Simulation summary

atomic fluorine on the bare Ru(10-10) surface, adsorbate surface density 1.09 × 10¹⁸ m⁻² | r2SCAN+rVV10 | shortest F-Ru bond length between adsorbate and surface 2.11 Å
SF4 adsorbed on the clean RuAl(110) surface, 1.00 intact molecules per nm² | r2SCAN+rVV10 (remark: at best metastable, as a reacted form is lower in r2SCAN+rVV10) | shortest F-Ru bond length between adsorbate and surface 2.51 Å | largest change in d(S–F) from the free to the adsorbed molecule 0.058 Å